Calculated properties

formula & symmetry & case & experimental value & theory & remark & result \\
\hline
NbWS4 & P-6m2 & V substituting for Nb, 1 in 4 & - & PBE+D3(BJ) & - & a-axis lattice constant 3.206 Å; lattice constant c 11.96 Å; average distance from the impurity site to the 6 nearest atoms 2.378 Å; ΔV_atom/V_atom -1.288 % \\
ordered Ga0.5Al0.125In0.375N & #166 & - & - & PBEsol+D3 & doubtful: it includes the strain energy of another functional's geometry & ΔHf -0.38 eV atom⁻¹ \\
ordered MoSeTe0.25S0.75 & #8 & Sb substituting for Se (Sb_Se) (site 1 of 4), 1/8 substitution & - & PBE+D3(BJ) & doubtful: the moment doesn't fit the electron count, so bands are partly filled on this k-mesh & total magnetic moment per cell 0.623 Bohr magnetons; highest spin moment of any atom 0.064 Bohr magnetons \\
Cs2HgGeCl6 & #38 & - & - & PBE+D3(BJ) & - & average DOS within approximately ±0.4 eV of the Fermi level 0.046 states/eV per atom \\
GaAl2P3 & P3m1 & (11-20) surface, 7.7 Å film & - & PBE & - & electron affinity (EA) 4.26 eV \\
perovskite KMgF3 & #221 & Ga substituting for Mg (Ga_Mg), 1/8 substitution & - & PBEsol & doubtful & highest spin moment of any atom 0.477 Bohr magnetons \\
NbMoCN & #156 & (11-20)-oriented surface, 4.4 Å thin film & - & PBE & - & average DOS within approximately ±0.2 eV of the Fermi level 0.444 states/eV per atom \\
MgO & - & (001)-oriented surface, 4.2 Å thin film & MgO (Fm-3m): ionisation energy 9.1 eV (UPS) & r2SCAN & - & IP 5.53 eV \\
B1 AlN & - & (110)-oriented surface, 5.7 Å thin film & bulk AlN (wurtzite, P63mc): band gap 6.2 eV (298 K) & SCAN & - & calculated VBM–CBM gap 1.21 eV \\
PdPt2Ni12 & #12 & - & - & PBE & - & ρ_calc 10.99 g/cc; average nearest-neighbour interatomic distance 2.493 Å; a-axis lattice constant 4.508 Å; lattice parameter b 7.811 Å; lattice constant c 10.41 Å; angle β between the conventional lattice vectors a and c 98.27 deg \\
ordered Cd0.5Zn0.5Te & #8 & (010)-oriented surface, 8.8 Å thin film & - & HSE06@PBE & - & IP 5.70 eV \\
WPb2 & #180 & - & - & PBE & - & average volume per atom 22.8 A^3/atom \\